We ran r2SCAN ΔSCF on r2SCAN+rVV10 geometries on a surface Hf atom (bonded to 3 O and 4 F, and to O of the adsorbate; 2.1 Å below the adsorbate-free surface's top heavy atom) beside intact adsorbed CF3COOH on fluorinated (1̄11) surface of monoclinic HfO₂ with 18.3 F atoms per nm² (coverage 0.76 per nm²) (remark: its lab check passed, but had no case like this; the surface is metastable, as it has a lower form; a bond of the surface opens; less sure for a transition metal in a compound) and found that its ΔEB(Hf 4f7/2) relative to the substrate line is 1.08 eV, its initial-state contribution to the substrate-referenced hafnium 4f7/2 binding-energy shift is 0.83 eV and its final-state contribution to the Hf 4f7/2 core-level shift relative to the substrate peak is 0.25 eV.